Q: What does r²SCAN give for the 121Sb Mössbauer spectrum of MgCu9Sb2 (R-3m)?
A: The antimony isomer shift referenced to InSb is -1.86 mm/s, the quadrupolar coupling constant at the Sb nucleus is -1.59 mm/s, the antimony electric field gradient (Vzz) is 3.63 ×10²¹ V/m² and the EFG asymmetry parameter η at the Sb site is 0.00.

Task: estimate the r²SCAN result for the Mössbauer signal from 121Sb nuclei in Bi3Pd12Sb (P4/mmm).
Answer: antimony isomer shift referenced to InSb 0.71 mm/s and quadrupolar coupling constant at the Sb nucleus 0.44 mm/s